Relaxed structures from a DFT study of these cases:
- bulk tetragonal (P4mm) PbTiO3; stress-free
- bulk cubic perovskite SrRuO3; stress-free
- bulk fcc Au; stress-free
- a shorted capacitor of tetragonal (P4mm) PbTiO3 (001) on SrO-ended SrRuO3(001) and under Au(001); 17 cation planes thick, ending in TiO2, cubic perovskite SrRuO3 and fcc Au strained to fit the film, abrupt single-domain model

They can include metastable forms, forms that only their symmetry keeps from distorting, and reference structures, such as a clean host or a free molecule. Many lattices were held, and may come from another functional. Learned potentials proposed many of the starting structures, and made any amorphous part.

A periodic stack of film and electrode (10 Au, 36 O, 8 Pb, 3 Ru, 4 Sr and 9 Ti atoms), relaxed in r2SCAN+rVV10 with its third lattice vector free:
70
Lattice="3.8785 0 0 0 3.8785 0 0 0 60.5786" pbc="T T T"
Ti 1.939 1.939 1.727
O 1.939 0 1.951
O 0 1.939 1.951
Pb 0 0 3.662
O 1.939 1.939 3.944
Ti 1.939 1.939 5.768
O 1.939 0 5.998
O 0 1.939 5.998
Pb 0 0 7.707
O 1.939 1.939 7.99
Ti 1.939 1.939 9.813
O 1.939 0 10.043
O 0 1.939 10.043
Pb 0 0 11.753
O 1.939 1.939 12.035
Ti 1.939 1.939 13.858
O 1.939 0 14.088
O 0 1.939 14.088
Pb 0 0 15.799
O 1.939 1.939 16.081
Ti 1.939 1.939 17.904
O 1.939 0 18.134
O 0 1.939 18.134
Pb 0 0 19.845
O 1.939 1.939 20.126
Ti 1.939 1.939 21.949
O 1.939 0 22.18
O 0 1.939 22.18
Pb 0 0 23.894
O 1.939 1.939 24.169
Ti 1.939 1.939 25.988
O 1.939 0 26.233
O 0 1.939 26.233
Pb 0 0 27.979
O 1.939 1.939 28.205
Ti 1.939 1.939 29.991
O 1.939 0 30.24
O 0 1.939 30.24
Au 1.939 0 32.555
Au 0 1.939 32.555
Au 0 0 34.768
Au 1.939 1.939 34.756
Au 1.939 0 37.026
Au 0 1.939 37.026
Au 0 0 39.256
Au 1.939 1.939 39.254
Au 1.939 0 41.517
Au 0 1.939 41.517
Sr 0 0 44.421
O 1.939 1.939 44.352
Ru 1.939 1.939 46.302
O 1.939 0 46.358
O 0 1.939 46.358
Sr 0 0 48.357
O 1.939 1.939 48.4
O 1.939 0 50.408
O 0 1.939 50.408
Ru 1.939 1.939 50.371
Sr 0 0 52.332
O 1.939 1.939 52.418
Ru 1.939 1.939 54.388
O 1.939 0 54.49
O 0 1.939 54.49
Sr 0 0 56.21
O 1.939 1.939 56.472
Ti 1.939 1.939 58.276
O 1.939 0 58.457
O 0 1.939 58.457
Pb 0 0 60.2
O 1.939 1.939 60.477

A periodic stack of film and electrode (10 Au, 36 O, 8 Pb, 3 Ru, 4 Sr and 9 Ti atoms), relaxed in r2SCAN+rVV10 with its third lattice vector free:
70
Lattice="3.8785 0 0 0 3.8785 0 0 0 60.5525" pbc="T T T"
O 1.939 0 1.716
O 0 1.939 1.716
Ti 1.939 1.939 1.962
O 1.939 1.939 3.782
Pb 0 0 4.062
O 1.939 0 5.781
O 0 1.939 5.781
Ti 1.939 1.939 6.014
O 1.939 1.939 7.838
Pb 0 0 8.122
O 1.939 0 9.836
O 0 1.939 9.836
Ti 1.939 1.939 10.067
O 1.939 1.939 11.891
Pb 0 0 12.174
O 1.939 0 13.887
O 0 1.939 13.887
Ti 1.939 1.939 14.118
O 1.939 1.939 15.941
Pb 0 0 16.224
O 1.939 0 17.934
O 0 1.939 17.934
Ti 1.939 1.939 18.165
O 1.939 1.939 19.987
Pb 0 0 20.27
O 1.939 0 21.979
O 0 1.939 21.979
Ti 1.939 1.939 22.208
O 1.939 1.939 24.032
Pb 0 0 24.314
O 1.939 0 26.022
O 0 1.939 26.022
Ti 1.939 1.939 26.243
O 1.939 1.939 28.072
Pb 0 0 28.341
O 1.939 0 30.084
O 0 1.939 30.084
Ti 1.939 1.939 30.258
O 1.939 1.939 32.062
Sr 0 0 32.316
O 1.939 0 34.038
O 0 1.939 34.038
Ru 1.939 1.939 34.134
O 1.939 1.939 36.103
Sr 0 0 36.185
O 1.939 0 38.108
O 0 1.939 38.108
Ru 1.939 1.939 38.143
O 1.939 1.939 40.112
Sr 0 0 40.153
O 1.939 0 42.149
O 0 1.939 42.149
Ru 1.939 1.939 42.204
Sr 0 0 44.072
O 1.939 1.939 44.152
Au 1.939 0 46.946
Au 0 1.939 46.946
Au 0 0 49.204
Au 1.939 1.939 49.219
Au 1.939 0 51.441
Au 0 1.939 51.441
Au 0 0 53.709
Au 1.939 1.939 53.711
Au 1.939 0 55.917
Au 0 1.939 55.917
O 1.939 0 58.242
O 0 1.939 58.242
Ti 1.939 1.939 58.497
O 1.939 1.939 60.285
Pb 0 0 60.516
